HfO10Ta2W (space group P4mm, tetragonal), +1.8% shear strain between [110] and [001]
functional: DD-RSH-CAM
theoretical E_gap: 4.41 eV

Br3ClH2Sc2 (space group P3m1, trigonal)
functional: r²SCAN+D3(BJ)
theoretical E_gap: 2.97 eV

Be4CdTe5 (space group I-4m2, tetragonal)
functional: B3PW91
theoretical E_gap: 2.98 eV

B4N3P (space group Cm, monoclinic), -0.5% biaxial strain in the (001) plane
functional: PBEsol
theoretical E_gap: 0.51 eV

AsO8VY2 (space group I-4m2, tetragonal)
functional: HSE06
theoretical E_gap: 5.02 eV

gallium orthoarsenate (space group Cmmm, orthorhombic), on the lattice of AlAsO4
functional: PBEsol
theoretical E_gap: 1.43 eV

BaBr6Cs2Mn (space group P-3m1, trigonal)
functional: HSE06
theoretical E_gap: 4.32 eV

B2PAs (space group P-4m2), -1.2% uniaxial strain along [100]
functional: HSE06
theoretical E_gap: 1.67 eV

Cd4MgSe3Te2 (space group R3m, rhombohedral)
functional: AM05
theoretical E_gap: 0.47 eV

Ni5Re (space group Cmmm, orthorhombic)
functional: HISS
theoretical E_gap: 0.00 eV

NbO6SnTa (space group Cm, monoclinic), +1% biaxial strain in the (001) plane
functional: PBEsol
theoretical E_gap: 1.83 eV

Bi4GeTe7 (space group P-3m1, trigonal), -3% biaxial strain in the (0001) plane, other dimensions held
functional: M06
theoretical E_gap: 1.40 eV
experiment: unstrained Bi4GeTe7 (P-3m1): band gap 0.21 eV (electrical resistivity)

lithia (space group P4_2/mnm, tetragonal), +3% biaxial strain in the (001) plane, other dimensions held
functional: HSE06
theoretical E_gap: 4.74 eV
experiment: unstrained Li2O (Fm-3m): band gap 8.0 eV (single crystal)

AgMgSn2 (space group P4/mmm, tetragonal)
functional: r2SCAN
theoretical E_gap: 0.00 eV

Al5PAsSb3 (space group Imm2), at 3 GPa
functional: GW (G₀W₀@PBEsol)
theoretical E_gap: 1.48 eV

Au4MnZr (space group C2/m, monoclinic)
functional: optPBE-vdW
theoretical E_gap: 0.00 eV

ScAl3N4 (space group Amm2)
functional: HSE06
theoretical E_gap: 4.13 eV

Cd3GeI8 (space group R-3m, rhombohedral)
functional: HISS
theoretical E_gap: 2.75 eV

Cd2Hg2S3Se (space group Amm2, orthorhombic)
functional: LAK
theoretical E_gap: 0.73 eV

YHfB4 (space group Immm)
functional: HISS
theoretical E_gap: 0.00 eV

carbon diselenide (space group Cmce, orthorhombic), at 6 GPa
functional: HISS
theoretical E_gap: 1.76 eV

AlNi6Zr (space group P4/mmm, tetragonal), at 4 GPa
functional: r2SCAN
theoretical E_gap: 0.00 eV

Co2ZnSi (space group Cmmm)
functional: r2SCAN
theoretical E_gap: 0.00 eV

GaN2Y (space group P-4m2, tetragonal), +1% uniaxial strain along [100]
functional: HSE06
theoretical E_gap: 1.57 eV

Au2HfRb2S4 (space group C222, orthorhombic), on the lattice of Rb2Ag2HfS4
functional: HISS+SOC
theoretical E_gap: 2.10 eV

AgLuMg2 (space group F-43m, cubic), on the lattice of Mg2LaAg
functional: HSEsol
theoretical E_gap: 0.00 eV

Ag5BiF8 (space group C2/m, monoclinic)
functional: HSE06
theoretical E_gap: 3.29 eV

Ga2In3N5 (space group Imm2, orthorhombic)
functional: HSE06
theoretical E_gap: 1.17 eV

Cl2CsIn (space group C2/c, monoclinic), on the lattice of CsInBr2
functional: HISS
theoretical E_gap: 3.74 eV

phenacite-type germanium(IV) nitride, at 10 GPa
functional: r²SCAN+D3(BJ)-ATM
theoretical E_gap: 3.23 eV

Pb3CdSnS5 (space group R3m)
functional: HSE06
theoretical E_gap: 0.77 eV

MoPt10W (space group C2/m, monoclinic)
functional: HSE06
theoretical E_gap: 0.00 eV